{"compound": "Br₂InSe₂Y", "space_group": "Pmm2, No. 25", "method": "r2SCAN+rVV10", "crystal density [g/cm³]": 4.92, "energy relative to competing phases [meV per atom]": 82, "E_coh per atom [eV per atom]": 4.01}
{"compound": "Cs₂KO₄Rb", "space_group": "C2, No. 5", "system": "gap: HSE06, wavelength: 589, thickness: 500", "method": "r2SCAN meta-GGA", "theoretical Kane energy at the minimum direct band gap [eV]": 0.00}
{"compound": "Fe2UO6", "space_group": "P21", "method": "r2SCAN meta-GGA", "magnetic moment per atom [μB per atom]": 0.0}
{"compound": "CsNi2F6", "space_group": "Fd-3m", "method": "constrained RPA (on PBEsol's bands without spin)", "on-site Coulomb repulsion U in the frontier d bands from constrained RPA [eV]": 6.7, "constrained-RPA Hund's rule coupling in the frontier d manifold [eV]": 0.59, "cRPA U/W ratio of the frontier d bands": 2.49}
{"compound": "MoO₅Se", "space_group": "Cc, No. 9", "method": "r2SCAN+U", "crystal density [g/cm³]": 3.80}
{"compound": "M-type LuTaO4", "space_group": "C2/c", "method": "the Bethe-Salpeter equation (on r2SCAN's bands)", "BSE binding energy of the lowest singlet exciton [eV]": 0.987, "splitting between the lowest singlet and the lowest bright exciton [meV]": 468, "energy difference ΔE between the first non-dark singlet state and the lowest singlet state [meV]": 0.000, "total oscillator strength of the first bright excitonic transition [per nm³]": 0.86, "oscillator strength of the first bright exciton along its strongest polarization direction [per nm³]": 2.6, "E(S1) − E(T1) [meV]": 115.6}
{"compound": "CuMgSm₄", "space_group": "F-43m, No. 216", "method": "the free ion's multiplets", "μ_eff (free f ion, 300 K) [Bohr magnetons]": 1.6}
{"compound": "AlWO4", "space_group": "C2/m", "system": "(20-1) surface, against: water", "method": "HSE06, with the vacuum from r2SCAN", "ionization energy (HSE06) [eV]": 7.81, "depth of the HSE06 conduction band minimum below the vacuum level [eV]": 5.46}